Simulation summary

We ran r2SCAN on Ca6PSr2 (Fm-3m) and found that its mean Bader basin volume (Sr) is 36.1 Å³, its mean Bader basin volume (Ca) is 31.2 Å³ and its mean Bader basin volume (P) is 48.5 Å³.